Simulation summary

Compound, Space group, System, Functional, Defect formation enthalpy ΔH_f [eV]
Ni2Fe3Y, P6/mmm, "neutral missing Y atom (v_Y), vs. pure elements, 36 atoms/cell", SevenNet-0 (machine-learned potential), 3.66
GaIn5P6, Cm, "neutral missing P atom (v_P) (site 4 of 6), vs. pure elements, 36 atoms/cell", MACE-MPA-0 (machine-learned potential), 2.15